{"formula": "tetragonal barium titanate (110) covered by rhombohedral KYS2 (10-14), coincidence cell 2", "xc": "r²SCAN+rVV10", "work of separation [J/m²]": 1.01, "shortest distance across [Å]": 2.20, "interface dipole [eV]": 0.599}
{"formula": "P41212 MgAs4(100) on P-3m1 Ge2Sb2Te5(0001)", "xc": "r²SCAN+rVV10 with HSE06 band edges", "valence offset (film less substrate) [eV]": -0.329, "conduction offset (film less substrate) [eV]": 0.741}
{"formula": "tetragonal Ca4Bi2O (001) covered by cubic platinum (111)", "xc": "r²SCAN+rVV10", "remark": "this method failed a lab check: work of separation", "work of separation [J/m²]": 2.10}
{"formula": "β-AlIn0.5Ga0.5O3/β-Al1.25Ga0.75O3 on β-Al0.5Ga1.5O3(001)", "xc": "a dielectric-dependent hybrid + SOC", "remark": "this method failed a lab check: barrier for holes", "hole barrier from the first layer into the second [eV]": 0.346}
{"formula": "rhombohedral indium borate (10-11) covered by cubic platinum (111), coincidence cell 2", "xc": "r²SCAN+rVV10", "shortest distance across [Å]": 2.12, "interface dipole [eV]": 0.563}
{"formula": "rhombohedral yttrium oxyfluoride (0001) covered by cubic aluminum phosphide (111)B, coincidence cell 2", "xc": "r²SCAN+rVV10", "work of separation [J/m²]": 0.852, "shortest distance across [Å]": 1.74, "interface dipole [eV]": 0.394}
{"formula": "tetragonal AlGaAs2 (001) [zincblende (100)] covered by orthorhombic YCuS2 (100)", "xc": "r²SCAN+rVV10", "work of separation [J/m²]": 0.686, "shortest distance across [Å]": 2.48, "interface dipole [eV]": -0.119}
{"formula": "monolayer BiBrTe stacked on monolayer In2Se3-tet", "xc": "r²SCAN+rVV10", "binding energy [meV/Å²]": 11.7, "spacing [Å]": 3.60, "interface dipole [eV]": -0.0233}
{"formula": "monoclinic tantalum pentoxide (100) with an orthorhombic silicon diselenide (100) overlayer", "xc": "r²SCAN+rVV10 with HSE06 band edges", "valence offset (film less substrate) [eV]": 2.12, "conduction offset (film less substrate) [eV]": 0.0877}
{"formula": "tetragonal silver tetrafluoroaurate (112) with a rhombohedral Ba2NF (0001) overlayer", "xc": "r²SCAN+rVV10 with HSE06 band edges", "valence offset (film less substrate) [eV]": 1.02, "conduction offset (film less substrate) [eV]": 0.555}
{"formula": "AlAs/Ge on Ge(110)", "experiment": "the interface of Ge with AlAs: conduction band offset = 0.67 eV (in size, average, amorphous or crystalline Ge on AlAs and AlAs on Ge(100), photoemission)", "xc": "HSE06 + SOC", "remark": "this method failed a lab check: barrier for electrons", "electron barrier from the first layer into the second [eV]": 0.00657}
{"formula": "monoclinic magnesium metavanadate (001) covered by cubic palladium (110)", "xc": "r²SCAN+rVV10", "remark": "this method failed a lab check: work of separation", "work of separation [J/m²]": 1.22}
{"formula": "I4/mmm In(001) on Pm-3n V3Sb(100)", "xc": "r²SCAN+rVV10", "work of separation [J/m²]": 2.19, "shortest distance across [Å]": 2.75, "contact potential [eV]": 0.471}
{"formula": "β-Al0.25In0.25Ga1.5O3/β-(AlxGa1−x)2O3 (x = 0.125) heterojunction, coherently strained to (−201)-oriented β-Al0.75In0.25GaO3", "xc": "a dielectric-dependent hybrid + SOC", "remark": "this method failed a lab check: barrier for holes", "hole barrier from the first layer into the second [eV]": 0.0964}
{"formula": "cubic strontium fluoride (111) with a cubic strontium chloride (111) overlayer", "xc": "r²SCAN+rVV10 with HSE06 band edges", "valence offset (film less substrate) [eV]": 1.67, "conduction offset (film less substrate) [eV]": -0.752}
{"formula": "tetragonal zirconium silicate (100) covered by cubic barium fluoride (110)", "xc": "r²SCAN+rVV10", "work of separation [J/m²]": 0.968, "shortest distance across [Å]": 2.09, "interface dipole [eV]": -2.34}
{"formula": "P63/mmc Hf(0001) on Fd-3m YNi2(111)", "xc": "r²SCAN+rVV10", "work of separation [J/m²]": 3.27, "shortest distance across [Å]": 2.52, "contact potential [eV]": 0.773}
{"formula": "hexagonal osmium (0001) covered by cubic V3Ge (110)", "xc": "r²SCAN+rVV10", "work of separation [J/m²]": 5.50, "shortest distance across [Å]": 2.27, "contact potential [eV]": -1.67}
{"formula": "Cmcm YBO3(100) on P63/mmc MoSe2(0001)", "xc": "r²SCAN+rVV10", "work of separation [J/m²]": 0.453, "shortest distance across [Å]": 2.91, "interface dipole [eV]": 0.0261}
{"formula": "hexagonal beryllium oxide (11-20) covered by hexagonal trititanium aluminide (10-10)", "xc": "r²SCAN+rVV10", "remark": "this method failed a lab check: work of separation", "work of separation [J/m²]": 1.16}
{"formula": "Fm-3m Pt(100) on P21/c TaON(111)", "xc": "r²SCAN+rVV10 with HSE06 band edges", "remark": "this method failed a lab check: a barrier's change between two metals on one substrate", "electron barrier [eV]": 0.901, "hole barrier [eV]": 2.18}
{"formula": "P4/mbm V3B2(100) on Cm AlGa3N4(010) [wurtzite (11-20)]", "xc": "r²SCAN+rVV10", "remark": "this method failed a lab check: work of separation", "work of separation [J/m²]": 3.25}
{"formula": "orthorhombic zirconia (210) covered by trigonal Cs2PtC2 (10-10)", "xc": "r²SCAN+rVV10", "work of separation [J/m²]": 0.872, "shortest distance across [Å]": 2.80, "interface dipole [eV]": -2.89}
{"formula": "orthorhombic Si2CN4 (100) with an orthorhombic beryllium silicon nitride (010) overlayer", "xc": "r²SCAN+rVV10 with HSE06 band edges", "valence offset (film less substrate) [eV]": 0.492, "conduction offset (film less substrate) [eV]": 1.23}